Computed values

rhombohedral In2Al2O3S3 (space group No. 146) (pressurized to 5 GPa) was studied in PBE, where its density of electronic states g(E) within roughly 0.2 eV on either side of the Fermi level equals 0.158 states/eV per atom.

rhombohedral Ni4AgCuSn2 (space group No. 166) was studied in LDA, where its density of electronic states g(E) within roughly 0.2 eV on either side of the Fermi level equals 0.572 states/eV per atom.